[DFT-r2SCAN] sinoite (Si2ON2): static dielectric constant ε0 = 5.9 [experiment: static permittivity 6.1 (orthorhombic, ceramic, sintered with Li2O additive)]